DFT results

MgZn3O4 (P3m1), +2.25% uniaxial strain along [0001] / CHGNet 0.3.0 (machine-learned potential) / volume: 12.5 Å³/atom